HSE06 hybrid DFT run on tetragonal (P42/nmc) ZrO2 with Gd on 12.5% of the cation sites, Ti on 6.25% of the cation sites and compensating vacancies on 3.12% of the O sites, stress-free, one quasi-random Zr26Gd4Ti2O62 cell (remark: not checked against measurements; the tetragonal cell is distorted, and is tetragonal only on average; 4f levels left out) finished: computed band gap (counting any defect levels) = 5.05 eV
PBE0-D3(BJ)//ωB97X-D3(BJ) run on the gas-phase reaction MoOF4 + cyclo[CH2SiH2CH2SiH2] → MoO(CH2SiH2CH2SiH2F)F3, second reactant: a molecular model of a carbosilane ring of two Si; surface modeled: a low-k organosilicate (remark: not checked against measurements) finished: reaction enthalpy at 298 K = -109.7 kJ/mol
r²SCAN+rVV10 run on rearranged form of bare β-Si3N4(0001), after replacing 2 N by 3 O at 2.0 places per nm², surface unit cell of 1.50 nm² (remark: a rebuilt layer, which a real surface needn't reach) finished: highest occupied level of the slab's upper half (relative to vacuum) = -6.63 eV, lowest unoccupied level of the slab's upper half (relative to vacuum) = -2.94 eV
r2SCAN meta-GGA run on low-density a-InGaZnO4 model with ρ = 4.75 g·cm⁻³, O atom (bonded to 2 In and 1 Zn at 1.92 to 2.13 Å), non-defective cell, melt-quench realization 7 (remark: such values missed their lab check; a learned potential made the glass) finished: quadrupole coupling C_Q of ¹⁷O = -5.12 MHz, field-gradient asymmetry η = 0.89